Calculations on one impact of a neutral 25 eV Ar atom on α-quartz SiO2(0001) with 9.7 geminal silanols per nm², after adding 2.8 HCl per nm² (incident along the normal, aimed at a point 0.1 Å from the highest Si atom, on a line that passes 1.83 Å from H 1.2 Å above the top and 1.46 Å from H 0.7 Å above the top, slab at 0 K) with r2SCAN molecular dynamics (remark: the total energy wasn't well conserved; one trajectory, not a mean) yield a kinetic energy of the remaining atoms at the end of the simulation (415 fs) of 4.81 eV, a final potential energy gain after 415 fs of 9.43 eV and an E_diss (damping into the surrounding solid, end of the 415 fs run) of 10.50 eV.